Formula & Space group & Theory & Result \\
\hline
SnTe2Se6 & C2/m, no. 12 & r2SCAN+rVV10 shifted to the HSE06 gap & refractive index at long wavelengths 4.20; electronic permittivity 17.6; refractive index at 589 nm 4.76; birefringence at long wavelengths 0.490; birefringence at 589 nm 0.951; onset of direct absorption at 1 per μm 1.02 eV \\
potassium technetium oxide K5TcO6 & C2/m, no. 12 & r2SCAN shifted to the HSE06 gap & refractive index at long wavelengths 2.05; electronic permittivity 4.22; refractive index at 589 nm 2.22; birefringence at long wavelengths 0.023; birefringence at 589 nm 0.033; Abbe number 7.4 \\
C12H6N4 & P-1 & r2SCAN+rVV10 shifted to the HSE06 gap & refractive index at long wavelengths 1.95; electronic permittivity 3.82; refractive index at 589 nm 2.07; birefringence at long wavelengths 0.894; birefringence at 589 nm 1.108; onset of direct absorption at 1 per μm 3.54 eV \\
C4H18B2P2 & P2_1/c, no. 14 & r2SCAN+rVV10 shifted to the HSE06 gap & refractive index at long wavelengths 1.66; electronic permittivity 2.77; refractive index at 589 nm 1.69; birefringence at long wavelengths 0.030; birefringence at 589 nm 0.034; Abbe number 43 \\
CuMoO3F2 & P2_1/m, no. 11 & r2SCAN shifted to the HSE06 gap & refractive index at long wavelengths 1.99; electronic permittivity 3.95; refractive index at 589 nm 2.04; birefringence at long wavelengths 0.109; birefringence at 589 nm 0.123; Abbe number 27 \\
BaPtCm2O5 & P4/mbm, no. 127 & r2SCAN shifted to the HSE06 gap & refractive index at long wavelengths 2.30; electronic permittivity 5.30; refractive index at 589 nm 2.38; birefringence at long wavelengths 0.037; birefringence at 589 nm 0.047; Abbe number 23 \\
C5H11NO5 & Cc, no. 9 & r2SCAN+rVV10 shifted to the HSE06 gap & refractive index at long wavelengths 1.57; electronic permittivity 2.47; refractive index at 589 nm 1.58; birefringence at long wavelengths 0.030; birefringence at 589 nm 0.031; Abbe number 68 \\
CsGeIBr2 & P4/mmm, no. 123 & r2SCAN+rVV10 shifted to the HSE06 gap & refractive index at long wavelengths 2.81; electronic permittivity 7.92; refractive index at 589 nm 3.10; birefringence at long wavelengths 0.555; birefringence at 589 nm 0.444; onset of direct absorption at 1 per μm 0.81 eV \\
cesium calcium chloride Cs2CaCl4 & I4/mmm, no. 139 & r2SCAN+rVV10 shifted to the HSE06 gap & refractive index at long wavelengths 1.62; electronic permittivity 2.62; refractive index at 589 nm 1.64; birefringence at long wavelengths 0.007; birefringence at 589 nm 0.007; Abbe number 48 \\
Li3HSe & Pm-3m & r2SCAN shifted to the HSE06 gap & refractive index at long wavelengths 2.20; electronic permittivity 4.84; refractive index at 589 nm 2.29; Abbe number 19; onset of direct absorption at 1 per μm 4.99 eV; calculated onset above band gap 0.57 eV \\
Rb2GeVF6 & Fm-3m, no. 225 & r2SCAN+U shifted to the HSE06 gap & refractive index at long wavelengths 1.63; electronic permittivity 2.65; refractive index at 589 nm 1.65; Abbe number 32; onset of direct absorption at 1 per μm 3.62 eV; calculated onset above band gap 0.08 eV \\
RbC2O2 & C2/m, no. 12 & r2SCAN shifted to the HSE06 gap & refractive index at long wavelengths 1.71; electronic permittivity 2.92; refractive index at 589 nm 1.76; birefringence at long wavelengths 0.394; birefringence at 589 nm 0.452; Abbe number 19 \\
rubidium indium oxide RbInO & C2/m, no. 12 & r2SCAN+rVV10 shifted to the HSE06 gap & refractive index at long wavelengths 2.30; electronic permittivity 5.30; refractive index at 589 nm 2.81; birefringence at long wavelengths 0.266; birefringence at 589 nm 0.553; onset of direct absorption at 1 per μm 1.78 eV \\
AlAsSe4 & C2/c, no. 15 & r2SCAN+rVV10 shifted to the HSE06 gap & refractive index at long wavelengths 2.50; electronic permittivity 6.24; refractive index at 589 nm 2.90; birefringence at long wavelengths 0.321; birefringence at 589 nm 0.396; onset of direct absorption at 1 per μm 1.97 eV \\
Rb2MgNp2Se6 & C2/m & r2SCAN+rVV10 shifted to the HSE06 gap & refractive index at long wavelengths 2.25; electronic permittivity 5.07; refractive index at 589 nm 2.41; birefringence at long wavelengths 0.205; birefringence at 589 nm 0.297; onset of direct absorption at 1 per μm 2.63 eV \\
Li4FeTeO6 & C2, no. 5 & r2SCAN+U shifted to the HSE06 gap & refractive index at long wavelengths 1.85; electronic permittivity 3.44; refractive index at 589 nm 1.89; birefringence at long wavelengths 0.041; birefringence at 589 nm 0.057; onset of direct absorption at 1 per μm 3.09 eV \\